Simulation summary

| crystal | symmetry | case | functional | result | expt. |
|---|---|---|---|---|---|
| Sn3Ge4 | P1 | Mn_Sn center (site 2 of 6), 1 out of 12 | DFT (LDA) | electronic density of states near the Fermi level (within about 0.4 eV) 0.175 states/eV per atom; spin polarization near the Fermi level 17.42 %; total spin magnetic moment of the cell 3.488 μ_B; maximum site-projected spin moment 4.061 μ_B | - |
| AuCuIn | I4mm | (110) surface, 9.6 Å film | DFT (r2SCAN) | average nearest-neighbor distance 2.774 angstrom; z_max − z_min of the slab's atomic positions 7.819 angstrom; shortest interatomic distance d_min 2.729 angstrom | - |
| Si4C | C2 | B_C center, 1 out of 8 | hybrid DFT (HSE06) | calculated largest E_g near the Fermi energy 0.855 eV; calculated HOMO-LUMO gap 0.000 eV | Si0.8C0.2 (alloy, amorphous): band gap = 2.0 eV (film, plasma-deposited from SiH4 and C2H4) |
| Ir5Pd | P4/mmm | - | DFT (PBEsol) | electronic density of states near the Fermi level (within about 0.4 eV) 1.064 states/eV per atom | - |
| Sc2FeRu3C2P2 | Cm | - | PET-OMat-S (machine-learned potential) | formation energy per atom -0.63 eV/atom | - |
| NbW3S6Se2 | P3m1 | - | r²SCAN+D3(BJ) | a-axis lattice constant 3.239 angstrom; length of lattice vector c 25.01 angstrom | - |
| MgTl2SiSe4 | I-42m | - | TASK | electron band mass 0.35 mₑ | - |
| HfZrSe2Te2 | P3m1 | Nb_Zr center (site 1 of 2), 1 out of 6 | rVV10 | electronic density of states near the Fermi level (within about 0.4 eV) 0.360 states/eV per atom | - |